We ran r2SCAN+rVV10//rev-vdW-DF2 on Co(CO)3(NO) adsorbed on Si-terminated CoSi2(111) precovered with 2.7 N(CH3)2 per nm² (1.12 nm² cell) (remark: the same calculation in rev-vdW-DF2 missed its lab check on clean surfaces) and found that its adsorption energy (negative if bound) is -0.68 eV and its change in adsorption energy from the clean surface (positive if weaker) is -0.22 eV. We ran r2SCAN+rVV10//rev-vdW-DF2 on adsorbed HI on Ru(0001) with preadsorbed CH2CHCHCH2 at 2.0 per nm² (lateral cell area: 1.02 nm²) (remark: the same calculation in rev-vdW-DF2 missed its lab check on clean surfaces) and found that its adsorption energy (negative if bound) is -0.81 eV.